Calculations on the reaction Ir(CH2CHCHCH2)(Cp)* → Ir(CH2CHCHCH2)* + (Cp)* on Ir(111) precovered with 7.4 O per nm² (cell cross-section 1.61 nm^2) with rev-vdW-DF2 (remark: DFT didn't follow the whole path) yield a dTS(Ir-C), breaking bond of 2.13 angstrom, an imaginary frequency of the transition state (magnitude, rigid slab) of 103 cm-1, a net atomic Bader charges summed over the adsorbate in the transition state of 0.76 e and a ZPE correction to the forward barrier of 0.01 eV. Calculations on an In atom (bonded to 5 O; 3.77 Å from the defect) at interstitial H (charge -1; as H on metal; nearest metals Ga at 1.6 Å, Ga at 1.6 Å, Ga at 2.5 Å, Ga at 3.1 Å and Ga at 3.3 Å) in amorphous indium gallium zinc oxide with an atomic ratio of In:Ga:Zn = 1:4:1 with LAK on r2SCAN geometries (remark: such values missed their lab check, which had only other elements; a learned potential made the glass; usually not the lowest form at this charge; includes a lasting rearrangement of the glass) yield a ¹¹⁵In NQCC (C_Q) of -133 MHz.